{"formula": "amorphous Si3N4 with 4.3 NH2 and 4.3 NH per nm²", "case": "reaction C6H4N3* + H2O → benzotriazole + OH* at a full inhibitor layer of benzotriazole (bound by benzotriazole + NH2* → C6H4N3* + NH3; 3.4 per nm²), 1.16 nm² cell", "xc": "r2SCAN+rVV10", "remark": "one patch of a glass that a learned potential made; the saddle covers only part of the step; the slab has a lower form; the top comes before the co-reactant splits", "H–N separation at the saddle point for the bond that forms [Å]": 1.86, "O–Si separation at the saddle point for the bond that forms [Å]": 2.30, "d_TS(O–H) of the bond cleaved in the reaction [Å]": 0.97, "d_TS(N–Si) of the bond cleaved in the reaction [Å]": 1.99, "lower limit on the imaginary-mode wavenumber at the TS [cm⁻¹]": 163, "zero-point correction to the activation energy measured from the separated reactants [eV]": 0.11}
{"formula": "aminated monoclinic HfO2(001) surface with 3.8 NH2 and 3.8 OH groups per nm² (all in bridging sites)", "case": "reaction NH2* + aniline → NHPh* + NH3, 1.06 nm² periodic slab model", "xc": "r2SCAN+rVV10", "remark": "the slab has a lower form", "H–N separation at the saddle point for the bond that forms [Å]": 1.22, "Hf–N separation at the saddle point for the bond that forms [Å]": 2.31, "d_TS(N–H) of the bond cleaved in the reaction [Å]": 1.40, "shorter of the two scissile hafnium–nitrogen bond distances at the transition state [Å]": 2.48, "longer of the two scissile Hf–N bond lengths in the TS geometry [Å]": 2.51, "lower limit on the imaginary-mode wavenumber at the TS [cm⁻¹]": 828}
{"formula": "amorphous SiO2 with 4.1 OH groups per square nanometer", "case": "reaction O-H* + SiMe3(NEt2) → O-SiMe3* + HNEt2 (first ligand exchange), 1.45 nm² simulation cell", "xc": "r2SCAN+rVV10", "remark": "one patch of a glass that a learned potential made; the reference surface relaxed to a lower form; the saddle covers only a later part of the step", "TS distance between the H and N atoms that become bonded [Å]": 1.02, "TS distance between the Si and O atoms that become bonded [Å]": 1.88, "TS bond length of the O–H bond that is cleaved [Å]": 2.33, "TS bond length of the Si–N bond that is cleaved [Å]": 2.14, "lower bound on ν‡ (imaginary mode, absolute value) [cm⁻¹]": 72}
{"formula": "TiN(100) (clean surface)", "case": "reaction APTES → C9H22NO3Si* + H* (by N-H scission, with the H going to the surface's N; APTES = (3-aminopropyl)triethoxysilane), 1.16 nm² periodic slab model", "xc": "r2SCAN+rVV10", "remark": "crowded by its periodic images", "H–N separation at the saddle point for the bond that forms [Å]": 1.17, "d_TS(N–H) of the bond cleaved in the reaction [Å]": 1.47, "lower limit on the imaginary-mode wavenumber at the TS [cm⁻¹]": 539}
{"formula": "(0001)-oriented α-Al2O3 with a hydroxylated surface, 15.3 bridge-bonded OH per nm²", "case": "reaction O-H* + SiMe2(NMe2)2 → O-SiMe2(NMe2)* + HNMe2 (first ligand exchange), 1.37 nm² simulation cell", "xc": "r2SCAN+rVV10", "TS distance between the H and N atoms that become bonded [Å]": 1.04, "TS distance between the Si and O atoms that become bonded [Å]": 2.28, "TS bond length of the O–H bond that is cleaved [Å]": 1.97, "TS bond length of the Si–N bond that is cleaved [Å]": 1.90, "lower bound on ν‡ (imaginary mode, absolute value) [cm⁻¹]": 112}
{"formula": "hydroxylated m-ZrO2(-111) with 4.5 bridging OH groups per nm²", "case": "reaction O-H* + Zr(NEtMe)4 → O-Zr(NEtMe)3* + HNEtMe (first ligand exchange), 1.33 nm² simulation cell", "xc": "r2SCAN+rVV10", "remark": "crowded by its periodic images", "TS distance between the H and N atoms that become bonded [Å]": 1.45, "TS distance between the Zr and O atoms that become bonded [Å]": 2.79, "TS bond length of the O–H bond that is cleaved [Å]": 1.09, "TS bond length of the Zr–N bond that is cleaved [Å]": 2.29, "lower bound on ν‡ (imaginary mode, absolute value) [cm⁻¹]": 175}